Computed values

[r2SCAN+D3] melt-quenched amorphous GeSiSe (atomic ratio Ge:Si:Se = 24:16:60) (remark: a learned potential made the glass): per-atom formation energy = -0.276 eV per atom
[r2SCAN+rVV10] melt-quenched amorphous Si–La–Te–O (6.5 at.% Si, 3.7 at.% La, 23.8 at.% Te and 66 at.% O) (remark: a learned potential made the glass): volumetric mass density = 5.104 g/cm3, E-modulus = 48.1 GPa, mean coordination of the cations = 4.48, bond length (mean) = 2.026 angstrom, energy of formation ΔE_f = -1.71 eV per atom